Calculated properties

## bare Ru(0001), reaction Ru(EtCp)2 → C14H17Ru* + H* (by C-H scission; Ru(EtCp)2 = bis(ethylcyclopentadienyl)ruthenium) at a full inhibitor layer of phenol (bound by phenol → C6H5O* + ½ H2; 2.5 per nm²), less one molecule per cell,, 1.57 nm² cell, gas at 10 Pa
transition-state theory on r²SCAN+rVV10 results
remark: not checked against measurements; an unconfirmed saddle; with estimated vibrations
Arrhenius activation energy of the reaction from the adsorbed state (250 °C): 0.51 eV
log10 of the prefactor of the reaction from the adsorbed state in s⁻¹ (250 °C): 12.8
log10 of the rate constant of the reaction from the adsorbed state in s⁻¹ (250 °C): 7.9
log10 of the reverse rate constant in s⁻¹ (250 °C): -1.2
log10 of the reaction probability per collision (250 °C): -0.8

## bare Cu(111), tricarbonyl(1,3-cyclohexadiene)ruthenium adsorbed on a full inhibitor layer of acetylacetone (enol) (bound by Hacac → C5H7O2* + ½ H2; 2.7 per nm²), 1.48 nm² cell
r²SCAN+rVV10 results
remark: the inhibitors move aside, over an unknown barrier
shortest distance from the molecule's C to an inhibitor's H: 2.57 Å
height of the precursor's Ru above the undisturbed layer's top heavy atom: 1.5 Å
net Bader charge of the adsorbed molecule: -0.08 e